First-principles data

Formula	Case	Method	Remark	Force on the projectile [eV/Å]	Distance from the projectile to the nearest Pt atom [Å]	Depth of the projectile (below the host's highest atom, negative above it) [Å]	Kinetic energy of the projectile [eV]
bare Pt(111)	one impact of a neutral 6.8 eV Xe atom, incident at 30° from the normal, on a line that passes 2.00 Å from Pt at the top and 1.15 Å from Pt at the top, slab at 0 K, at the moment of the greatest force on the projectile	r2SCAN molecular dynamics	one trajectory, not a mean	10.1	2.22	-1.63	1.86